DFT results

## IrO5W in Pm, nitrogen dopant on an oxygen site (next to 1 Ir and 1 W), substitution level 1/20
HSE06 results
electronic DOS in a window of about ±0.4 eV centered on the Fermi energy: 0.195 states/eV per atom

## chalcopyrite zinc tin phosphide in I-42d, vanadium dopant on a tin site, substitution level 1/8
PBEsol results
ΔE_sub: 0.74 eV